CoPdTeO₆ (P-31c, No. 163), 600 K
functional: r2SCAN+U
lattice thermal conductivity (a): 7.6 W/(m K)
lattice thermal conductivity (b): 7.6 W/(m K)
lattice thermal conductivity (c): 4.0 W/(m K)